First-principles data

| Compound | Space group | Functional | Remark | Formation energy [eV/atom] | experiment |
|---|---|---|---|---|---|
| WCoPt2 | Cmcm | PBEsol | - | -0.21 | - |
| Mg5In4Al | P4/mmm | MS-PBEl | doubtful: it includes the strain energy of another functional's geometry | -0.11 | - |
| AuAg2S2 | I4/mmm | r²SCAN | - | -0.12 | - |
| K2ScSbTe4 | P2/m | SCAN | doubtful: it includes the strain energy of another functional's geometry | -1.00 | - |
| HfCl2Br2 | P2/c | r²SCAN+D3(BJ) | - | -1.99 | - |
| Hf2PSe2 | R-3m | MACE-MPA-0 (machine-learned potential) | doubtful: it includes the strain energy of another functional's geometry | -1.34 | - |
| Cs2TcBr4I2 | I4/mmm | PBEsol | - | -1.08 | - |
| Na2TiO3 | C2/c | HSE06 | - | -2.58 | Na2TiO3 (phase not stated): formation enthalpy = -380 kcal/mol, or -2.746 eV/atom (298 K) |